Calculations on BaNiSn (space group P21/c) with r2SCAN meta-GGA yield an absorption of a small sphere in water (400 to 700 nm) of 22 μm²/μm³ and an absorption of a small sphere in water (700 to 1350 nm) of 7.0 μm²/μm³. Calculations on Hf2Ni (space group I4/mcm) with r2SCAN meta-GGA yield an absorption of a small sphere in water (400 to 700 nm) of 17 μm²/μm³ and an absorption of a small sphere in water (700 to 1350 nm) of 3.7 μm²/μm³. With r²SCAN+rVV10, we obtain for Sr3SbSe4 (space group I4/mmm) an absorption of a small sphere in water (400 to 700 nm) of 13 μm²/μm³ and an absorption of a small sphere in water (700 to 1350 nm) of 26 μm²/μm³. Calculations on Ti4MnAl3 (space group P4/mmm) with r2SCAN meta-GGA yield an absorption of a small sphere in water (400 to 700 nm) of 12 μm²/μm³ and an absorption of a small sphere in water (700 to 1350 nm) of 4.6 μm²/μm³. Calculations on Pt8GaSi2 (space group C2/m) with r2SCAN meta-GGA yield an absorption of a small sphere in water (400 to 700 nm) of 16 μm²/μm³ and an absorption of a small sphere in water (700 to 1350 nm) of 4.6 μm²/μm³. Calculations on LaPd2GaSi (space group P4/nmm) with r2SCAN meta-GGA yield an absorption of a small sphere in water (400 to 700 nm) of 28 μm²/μm³ and an absorption of a small sphere in water (700 to 1350 nm) of 6.0 μm²/μm³. Calculations on Ag3Zn8Ga2 (space group R-3m) with r2SCAN meta-GGA yield an absorption of a small sphere in water (400 to 700 nm) of 8.9 μm²/μm³ and an absorption of a small sphere in water (700 to 1350 nm) of 2.3 μm²/μm³. Calculations on Zr2Pt3 (space group Cmcm) with r2SCAN meta-GGA yield an absorption of a small sphere in water (400 to 700 nm) of 10 μm²/μm³ and an absorption of a small sphere in water (700 to 1350 nm) of 7.8 μm²/μm³. Calculations on ZrNiAl2 (space group Pnma) with r2SCAN meta-GGA yield an absorption of a small sphere in water (400 to 700 nm) of 16 μm²/μm³ and an absorption of a small sphere in water (700 to 1350 nm) of 4.7 μm²/μm³. Calculations on EuAuSb (space group P63/mmc) with r²SCAN+rVV10 yield an absorption of a small sphere in water (400 to 700 nm) of 14 μm²/μm³ and an absorption of a small sphere in water (700 to 1350 nm) of 3.5 μm²/μm³. With r2SCAN meta-GGA, we obtain for AlTi3N2 MAX phase an absorption of a small sphere in water (400 to 700 nm) of 17 μm²/μm³ and an absorption of a small sphere in water (700 to 1350 nm) of 3.5 μm²/μm³. Calculations on PdPtBi4 (space group P21/c) with r²SCAN+rVV10 yield an absorption of a small sphere in water (400 to 700 nm) of 12 μm²/μm³ and an absorption of a small sphere in water (700 to 1350 nm) of 3.1 μm²/μm³. Calculations on BaNiS2 (space group P4/nmm) with r2SCAN meta-GGA yield an absorption of a small sphere in water (400 to 700 nm) of 12 μm²/μm³ and an absorption of a small sphere in water (700 to 1350 nm) of 7.2 μm²/μm³. With r²SCAN+rVV10, we obtain for Sr4Zn3Sb8 (space group I-42m) an absorption of a small sphere in water (400 to 700 nm) of 18 μm²/μm³ and an absorption of a small sphere in water (700 to 1350 nm) of 5.7 μm²/μm³. Calculations on Y3AuZn2 (space group P4/mmm) with r2SCAN meta-GGA yield an absorption of a small sphere in water (400 to 700 nm) of 20 μm²/μm³ and an absorption of a small sphere in water (700 to 1350 nm) of 7.2 μm²/μm³. Calculations on Rh7Pt5 (space group C2/m) with r2SCAN meta-GGA yield an absorption of a small sphere in water (400 to 700 nm) of 7.4 μm²/μm³ and an absorption of a small sphere in water (700 to 1350 nm) of 1.5 μm²/μm³. Calculations on TiW4B6 (space group Cmmm) with r2SCAN meta-GGA yield an absorption of a small sphere in water (400 to 700 nm) of 16 μm²/μm³ and an absorption of a small sphere in water (700 to 1350 nm) of 3.5 μm²/μm³. With r²SCAN+rVV10, we obtain for InSb2Se3 (space group P-3m1) an absorption of a small sphere in water (400 to 700 nm) of 7.8 μm²/μm³ and an absorption of a small sphere in water (700 to 1350 nm) of 2.0 μm²/μm³. With r2SCAN meta-GGA, we obtain for Ta2Nb3Mo2 (space group R-3m) an absorption of a small sphere in water (400 to 700 nm) of 12 μm²/μm³ and an absorption of a small sphere in water (700 to 1350 nm) of 4.3 μm²/μm³. Calculations on Cu5Ge2 (space group R-3m) with r2SCAN meta-GGA yield an absorption of a small sphere in water (400 to 700 nm) of 27 μm²/μm³ and an absorption of a small sphere in water (700 to 1350 nm) of 1.7 μm²/μm³. With r2SCAN meta-GGA, we obtain for Y3Au4Ga4 (space group Immm) an absorption of a small sphere in water (400 to 700 nm) of 21 μm²/μm³ and an absorption of a small sphere in water (700 to 1350 nm) of 5.8 μm²/μm³. With r2SCAN meta-GGA, we obtain for ScRuSn (space group Cmcm) an absorption of a small sphere in water (400 to 700 nm) of 12 μm²/μm³ and an absorption of a small sphere in water (700 to 1350 nm) of 5.1 μm²/μm³. With r2SCAN meta-GGA, we obtain for Mg2AgAu (space group Fm-3m) an absorption of a small sphere in water (400 to 700 nm) of 9.5 μm²/μm³ and an absorption of a small sphere in water (700 to 1350 nm) of 2.9 μm²/μm³. With r2SCAN meta-GGA, we obtain for MgZn2Al2 (space group I4/mmm) an absorption of a small sphere in water (400 to 700 nm) of 6.1 μm²/μm³ and an absorption of a small sphere in water (700 to 1350 nm) of 3.6 μm²/μm³. With r2SCAN meta-GGA, we obtain for Mg6CuIn2 (space group P-62m) an absorption of a small sphere in water (400 to 700 nm) of 8.0 μm²/μm³ and an absorption of a small sphere in water (700 to 1350 nm) of 2.2 μm²/μm³. Calculations on CaAg2Au4Sn (space group R-3m) with r2SCAN meta-GGA yield an absorption of a small sphere in water (400 to 700 nm) of 15 μm²/μm³ and an absorption of a small sphere in water (700 to 1350 nm) of 2.8 μm²/μm³. Calculations on TiMoC2 (space group R-3m) with r2SCAN meta-GGA yield an absorption of a small sphere in water (400 to 700 nm) of 12 μm²/μm³ and an absorption of a small sphere in water (700 to 1350 nm) of 5.7 μm²/μm³. With r2SCAN meta-GGA, we obtain for Y3Pd12Ag (space group P4/mmm) an absorption of a small sphere in water (400 to 700 nm) of 11 μm²/μm³ and an absorption of a small sphere in water (700 to 1350 nm) of 7.4 μm²/μm³. With r²SCAN+rVV10, we obtain for BaAg2InTe4 (space group I-42m) an absorption of a small sphere in water (400 to 700 nm) of 8.4 μm²/μm³ and an absorption of a small sphere in water (700 to 1350 nm) of 2.7 μm²/μm³. With r2SCAN meta-GGA, we obtain for HfTi2InN (space group P4/mmm) an absorption of a small sphere in water (400 to 700 nm) of 12 μm²/μm³ and an absorption of a small sphere in water (700 to 1350 nm) of 5.8 μm²/μm³. Calculations on Rb2SrInSb2 (space group Ibam) with r²SCAN+rVV10 yield an absorption of a small sphere in water (400 to 700 nm) of 11 μm²/μm³ and an absorption of a small sphere in water (700 to 1350 nm) of 4.4 μm²/μm³. Calculations on InTa2S4 (space group Imm2) with r2SCAN meta-GGA yield an absorption of a small sphere in water (400 to 700 nm) of 7.4 μm²/μm³ and an absorption of a small sphere in water (700 to 1350 nm) of 5.3 μm²/μm³.